When an O atom (bonded to 1 In and 4 Zn; to 1 In and 3 Zn without the defect; 3.07 Å from the defect) at an O vacancy (charge 0; the missing O was bonded to 2 In and 2 Zn; nearest metals Zn at 1.5 Å, Zn at 1.6 Å, In at 2.3 Å, In at 2.6 Å and Zn at 2.9 Å) in amorphous In-Zn oxide (In:Zn = 1:2) is calculated with LAK on r2SCAN geometries (remark: such values missed their lab check; a learned potential made the glass), the ¹⁷O C_Q is -1.02 MHz.

When interstitial C in wurtzite ZnO in P63mc (charge +1, 1 unpaired electron, no free-carrier scattering, 1e20 defects/cm³) is calculated with PBEsol (partly with r2SCAN force constants) + T-matrix and Boltzmann transport (remark: the same calculation in r2SCAN missed its lab check on dopants that give free carriers; the defect's scattering is probably a little low; leaves out scattering by the defect's spin or reorientation; from a small supercell, whose images affect the defect strongly; the longest shear waves are probably too slow; rough, as an atom is too loosely held to be harmonic), the average rate of phonon scattering by defects at 0.5 THz is 0.10 ns⁻¹ and the average rate of phonon scattering by defects at 1 THz is 1.2 ns⁻¹.

We ran DFT-r2SCAN on an O atom (bonded to 2 Ga and 1 Zn; 3.14 Å from the defect) at an O vacancy (charge +2; the missing O was bonded to 3 Ga; nearest metals Ga at 1.9 Å, Ga at 2.1 Å, Ga at 2.4 Å, Ga at 3.3 Å and Ga at 3.3 Å) in a-In–Ga–Zn–O with cation ratio In:Ga:Zn = 1:3:2 (remark: not checked against measurements; a learned potential made the glass; includes a lasting rearrangement of the glass; without the cell's charged background, about 0.2 eV higher per unit of positive charge; with the core hole its sign may differ) and found that its O 1s BE shift (initial state only) vs. mean O BE of the defect-free film is 0.37 eV and its initial-state chemical shift of the O 1s XPS binding energy from the same atom's defect-free value is 0.21 eV.

When randomly placed Ag atoms on Mo sites in Mo in Im-3m (6.0 per 100 lattice sites) is calculated with r2SCAN on PBEsol geometries, the electronic density of states at the Fermi energy, N(E$_{F}$) is 0.57 states/(eV atom).

We ran r2SCAN+rVV10 on the etch step (*Si)2(*SiH)SiH + Br(g) → (*Si)2(*SiH)Si• + HBr(g) (Br• taking H) on H-terminated Si(100)-(2×1) (one H per dimer atom) (in-plane cell area of 1.18 nm²) (remark: this method missed its lab check on barriers; a barrierless path may exist; a lower path may exist; semilocal DFT tends to lower or remove radicals' barriers; the saddle may be that of another motion) and found that its barrier height above the first point on the reaction path is 0.00 eV.

When a Zn atom (bonded to 4 O at 1.94 to 2.06 Å) in a-In–Ga–Zn–O with cation ratio In:Ga:Zn = 1:2:1 (quenched, defect-free, sample ID 7) is calculated with LAK on r2SCAN geometries (remark: such values missed their lab check; a learned potential made the glass), the ⁶⁷Zn quadrupole coupling constant (C_Q) is 17.7 MHz.

We ran DFT-r2SCAN on a magnesium-on-indium substitution paired with an indium-site vacancy in bixbyite indium oxide in Ia$\bar{3}$, No. 206 (lowest-energy configuration for each charge state) (remark: the pair may not be bound; the supercell may bias an open shell's anisotropy; not checked against measurements) and found that its min. slope of formation energy vs. (001) biaxial tensile strain across orientational variants of the defect, q = -3, E$_{F}$ = VBM is -59 meV/%, its largest (most positive) strain derivative of the formation energy among defect orientations, (001) biaxial tension, charge state -3, Fermi level at the valence band maximum is -15 meV/%, its lowest slope of formation energy vs. tensile strain among defect orientations, uniaxial stress along [110], charge -3, Fermi level at the valence band maximum is -42 meV/% and its maximum strain derivative of the defect formation energy over orientations, uniaxial tension along [110], charge state -3, Fermi level at the VBM is 16 meV/%.

When the nearest metal to an H on metal at an O vacancy holding one H (charge -1; with two electrons trapped on metals) in InGaZnO$_{4}$ (amorphous, low density, 5.53 g/cm³) is calculated with r2SCAN ΔSCF (remark: not checked against measurements; a learned potential made the glass; without the cell's charged background, about 0.2 eV higher per unit of positive charge; some sites may ionize in a larger cell; some sites aren't minima in HSE06; some sites include a lasting rearrangement of the glass; most sites are probably less stable than at charge +1), the average Ga 2p binding energy shift for 15 sites occupied by Ga, with respect to the Ga average in the defect-free film is -0.03 eV, the minimum Ga 2p core-level shift (CLS) across 15 Ga sites, referenced to the mean Ga binding energy in the defect-free film is -0.44 eV and the Ga 2p BE shift vs. the defect-free film's Ga mean (highest of 15 sites occupied by Ga) is 0.83 eV.